DFT results

Within r2SCAN, the recoil ejection of GaF from the surface of initially bare amorphous InGaZnO4, then modified (O replaced by 2 F: 0.9 per nm²) (kick along the outward normal to the group GaF as a whole with ligands that it shared with its neighbours, which has 3 Ga-O, 1 Ga-F and 1 F-In bonds to the surface and whose Ga lies 1.48 Å below the highest atom, 1.16 nm² cell at 0 K) (remark: a learned potential made the glass) is found to have a mean Bader charge on the bonded F neighbors before the kick of -0.79 e, a mean Bader charge on the bonded In neighbors before the kick of 1.85 e and a mean Bader charge on the bonded O neighbors before the kick of -1.25 e.